crystal & symmetry & case & theory & remark & result \\
\hline
HgGa4As4S & Cm, No. 8 & neutral arsenic-site vacancy (site 4 of 4), 30-atom cell & HSE06 & - & calculated largest gap near EF 0.628 eV; calculated E_LUMO − E_HOMO 0.000 eV \\
V5Mo & C2/m, No. 12 & - & r²SCAN & - & density of states within about 0.2 eV of the Fermi energy 1.373 states/eV per atom \\
In4HgSeTe2 & P2/m, No. 10 & neutral indium-site vacancy (next to 1 Hg, 2 Se and 3 Te), 32-atom cell, from the pure elements & GGA-PBEsol & - & defect formation energy 0.61 eV \\
SrCuGe & P63/mmc, No. 194 & (11-20)-oriented surface, 6.2 Å film & GGA-PBEsol & - & density of states within about 0.2 eV of the Fermi energy 0.787 states/eV per atom \\
MgZr3N & Cmcm, No. 63 & neutral nitrogen self-interstitial, 30-atom cell & r²SCAN & - & density of states within about 0.4 eV of the Fermi energy 0.568 states/eV per atom \\
SrIr2As2 & I4/mmm, No. 139 & (100)-oriented surface, 8.1 Å film & TM & - & workfunction 3.81 eV \\
Ca2PdPt5Al4 & Cmmm, No. 65 & - & r²SCAN & - & heat of formation -1.09 eV atom⁻¹ \\
Ag2In & Pnma, No. 62 & - & GGA-PBEsol & - & heat of formation -0.05 eV atom⁻¹ \\
MgRh2Zn3Si2 & P3m1, No. 156 & germanium-for-silicon substitution (site 1 of 2), 1 in 8 & r²SCAN & - & energy of substitution 0.45 eV \\
MnZnF4 & Pnc2 & neutral Zn-on-Mn antisite, 24-atom cell & HSE06 & not the ground state & calculated largest gap near EF 3.804 eV; calculated E_LUMO − E_HOMO 3.804 eV; net spin magnetic moment per cell 15 μB; max. atomic spin moment ms 4.450 μB \\
Pb7S3Se3Te & P1, No. 1 & bismuth-for-lead substitution (site 2 of 7), 1 in 14 & r²SCAN & - & energy of substitution 1.27 eV \\
RhCo3Sb12 & R-3, No. 148 & bismuth-for-antimony substitution (next to 1 Co, 1 Rh and 2 Sb), 1 in 24 & r²SCAN & - & energy of substitution 0.44 eV \\
Sc2NiAl & P4/mmm & - & mBEEF & doubtful: it includes the strain energy of another functional's geometry & heat of formation -0.50 eV atom⁻¹ \\
InGa3Al2P6 & C2 & - & r2SCAN+D3(BJ)-ATM & - & calculated largest gap near EF 1.886 eV; calculated E_LUMO − E_HOMO 1.886 eV \\
delta-AuSn & P63/mmc, No. 194 & lead-for-gold substitution, 1 in 16 & r²SCAN & - & density of states within about 0.4 eV of the Fermi energy 0.359 states/eV per atom \\
Cs3Rb2AuSb2 & R-3m, No. 166 & - & BEEF-vdW & - & cell volume per atom 46.7 A^3/atom \\